Computed values

* LiGa4As3Te2 (I-4m2, no. 119): DD-r2SCANH with spin-orbit coupling excess of the least direct gap over the band gap by DD-r2SCANH 0.00 eV
* Ba3Y4O9 (R32, no. 155): DD-r2SCANH with spin-orbit coupling excess of the least direct gap over the band gap by DD-r2SCANH 0.00 eV
* Li2CaNb4O8 (P2/m, no. 10): DD-r2SCANH with spin-orbit coupling excess of the least direct gap over the band gap by DD-r2SCANH 0.00 eV
* CdGa4P4S (R3m, no. 160): DD-r2SCANH with spin-orbit coupling excess of the least direct gap over the band gap by DD-r2SCANH 0.00 eV